Computed values

[r2SCAN+rVV10] polar orthorhombic (Pca21) HfO2 with Al on 12.5% of the cation sites and Mo on 6.25% of the cation sites, stress-free, one quasi-random Hf26Al4Mo2O64 cell: ECN of Al = 5.0, mean bond length at Al sites = 1.920 angstrom, ECN of Hf = 6.4, mean bond length at Hf sites = 2.114 angstrom, ECN of Mo = 4.8, mean bond length at Mo sites = 1.864 angstrom
[r2SCAN+rVV10] antipolar orthorhombic (Pbca) ZrO2 with Al on 6.25% of the cation sites and V on 6.25% of the cation sites, stress-free, one quasi-random Zr28Al2V2O64 cell: ECN of Al = 5.5, mean bond length at Al sites = 1.964 angstrom, ECN of Zr = 6.7, mean bond length at Zr sites = 2.142 angstrom, ECN of V = 5.1, mean bond length at V sites = 1.899 angstrom